Simulation summary

ZrCu2Tl2Te4 (#21) / derived from AMSET without the carriers' screening of phonons (r2SCAN's bands fitted to HSE06's, with spin-orbit coupling), and from the phonons' Boltzmann equation (r2SCAN+rVV10) / peak figure of merit with electrons at 600 K for the lattice scaled from 300 K: 1.049
MgAs2 (#98) / derived from AMSET without the carriers' screening of phonons (r2SCAN's bands fitted to HSE06's, with spin-orbit coupling), and from the phonons' Boltzmann equation (r2SCAN) / peak figure of merit with electrons at 600 K for the lattice scaled from 300 K: 0.12
SnMgCu2S4 (#121) / derived from AMSET without the carriers' screening of phonons (r2SCAN's bands fitted to HSE06's, with spin-orbit coupling), and from the phonons' Boltzmann equation (r2SCAN+rVV10) / peak figure of merit with electrons at 600 K for the lattice scaled from 300 K: 0.121
Cd2HgCaSe4 (#121) / derived from AMSET without the carriers' screening of phonons (r2SCAN's bands fitted to HSE06's, with spin-orbit coupling), and from the phonons' Boltzmann equation (r2SCAN+rVV10) / peak figure of merit with electrons at 600 K for the lattice scaled from 300 K: 0.411
Ag2ZnGeS4 (Pc), temperature: 600, bands: hse06, carriers: electrons, doping: 19 / derived from AMSET without the carriers' screening of phonons (r2SCAN's bands fitted to HSE06's, with spin-orbit coupling), and from the phonons' Boltzmann equation (r2SCAN) / peak figure of merit with electrons at 600 K for the lattice scaled from 300 K: 0.53
ZnCd4Se5 (#160) / derived from AMSET without the carriers' screening of phonons (r2SCAN's bands fitted to HSE06's, with spin-orbit coupling), and from the phonons' Boltzmann equation (r2SCAN+rVV10) / peak figure of merit with electrons at 600 K for the lattice scaled from 300 K: 0.133
Ag2CdSiS4 (Pc), temperature: 300 / derived from AMSET without the carriers' screening of phonons (r2SCAN's bands fitted to HSE06's, with spin-orbit coupling), and from the phonons' Boltzmann equation (r2SCAN) / peak figure of merit with electrons at 600 K for the lattice scaled from 300 K: 0.52
ZnCd2S3 (#36), temperature: 600, bands: hse06, carriers: electrons, doping: 19 / derived from AMSET without the carriers' screening of phonons (r2SCAN's bands fitted to HSE06's, with spin-orbit coupling), and from the phonons' Boltzmann equation (r2SCAN+rVV10) / peak figure of merit with electrons at 600 K for the lattice scaled from 300 K: 0.062
LiSiS2 (#10) / derived from AMSET without the carriers' screening of phonons (r2SCAN's bands fitted to HSE06's, with spin-orbit coupling), and from the phonons' Boltzmann equation (r2SCAN) / peak figure of merit with electrons at 600 K for the lattice scaled from 300 K: 0.271
Mg2TeSe (#160) / derived from AMSET without the carriers' screening of phonons (r2SCAN's bands fitted to HSE06's, with spin-orbit coupling), and from the phonons' Boltzmann equation (r2SCAN+rVV10) / peak figure of merit with electrons at 600 K for the lattice scaled from 300 K: 0.0366
SrZnB2O5 (C2) / derived from AMSET without the carriers' screening of phonons (r2SCAN's bands fitted to HSE06's, with spin-orbit coupling), and from the phonons' Boltzmann equation (r2SCAN) / peak figure of merit with electrons at 600 K for the lattice scaled from 300 K: 0.054
hexagonal GaS / derived from AMSET without the carriers' screening of phonons (r2SCAN's bands fitted to HSE06's, with spin-orbit coupling), and from the phonons' Boltzmann equation (r2SCAN+rVV10) / peak figure of merit with electrons at 600 K for the lattice scaled from 300 K: 0.103
orthorhombic GaLiSe2 / derived from AMSET without the carriers' screening of phonons (r2SCAN's bands fitted to HSE06's, with spin-orbit coupling), and from the phonons' Boltzmann equation (r2SCAN) / peak figure of merit with electrons at 600 K for the lattice scaled from 300 K: 0.0475
In5CuSe4S4 (#111) / derived from AMSET without the carriers' screening of phonons (r2SCAN's bands fitted to HSE06's, with spin-orbit coupling), and from the phonons' Boltzmann equation (r2SCAN) / peak figure of merit with electrons at 600 K for the lattice scaled from 300 K: 0.12
La2Sr2O5 (#64) / derived from AMSET without the carriers' screening of phonons (r2SCAN's bands fitted to HSE06's, with spin-orbit coupling), and from the phonons' Boltzmann equation (r2SCAN) / peak figure of merit with electrons at 600 K for the lattice scaled from 300 K: 0.076
kesterite-type ZnCu2GeS4, temperature: 600, bands: hse06, carriers: electrons, doping: 19 / derived from AMSET without the carriers' screening of phonons (r2SCAN's bands fitted to HSE06's, with spin-orbit coupling), and from the phonons' Boltzmann equation (r2SCAN) / peak figure of merit with electrons at 600 K for the lattice scaled from 300 K: 0.108
CaAg2SnS4 (P-42m) / derived from AMSET without the carriers' screening of phonons (r2SCAN's bands fitted to HSE06's, with spin-orbit coupling), and from the phonons' Boltzmann equation (r2SCAN) / peak figure of merit with electrons at 600 K for the lattice scaled from 300 K: 0.45
Rb2Te3 (#62) / derived from AMSET without the carriers' screening of phonons (r2SCAN's bands fitted to HSE06's, with spin-orbit coupling), and from the phonons' Boltzmann equation (r2SCAN) / peak figure of merit with electrons at 600 K for the lattice scaled from 300 K: 1.533
CuYBaS3 (#63) / derived from AMSET without the carriers' screening of phonons (r2SCAN's bands fitted to HSE06's, with spin-orbit coupling), and from the phonons' Boltzmann equation (r2SCAN) / peak figure of merit with electrons at 600 K for the lattice scaled from 300 K: 0.153
Bi2AsS2 (C2/m) / derived from AMSET without the carriers' screening of phonons (r2SCAN's bands fitted to HSE06's, with spin-orbit coupling), and from the phonons' Boltzmann equation (r2SCAN+rVV10) / peak figure of merit with electrons at 600 K for the lattice scaled from 300 K: 0.404
Au2BaS2 (#141) / derived from AMSET without the carriers' screening of phonons (r2SCAN's bands fitted to HSE06's, with spin-orbit coupling), and from the phonons' Boltzmann equation (r2SCAN+rVV10) / peak figure of merit with electrons at 600 K for the lattice scaled from 300 K: 0.39
CuAu-ordered InAgS2 / derived from AMSET without the carriers' screening of phonons (r2SCAN's bands fitted to HSE06's, with spin-orbit coupling), and from the phonons' Boltzmann equation (r2SCAN) / peak figure of merit with electrons at 600 K for the lattice scaled from 300 K: 0.357
InMgAgSe3 (#8) / derived from AMSET without the carriers' screening of phonons (r2SCAN's bands fitted to HSE06's, with spin-orbit coupling), and from the phonons' Boltzmann equation (r2SCAN+rVV10) / peak figure of merit with electrons at 600 K for the lattice scaled from 300 K: 0.39
chalcopyrite AlAgS2 / derived from AMSET without the carriers' screening of phonons (r2SCAN's bands fitted to HSE06's, with spin-orbit coupling), and from the phonons' Boltzmann equation (r2SCAN) / peak figure of merit with electrons at 600 K for the lattice scaled from 300 K: 0.343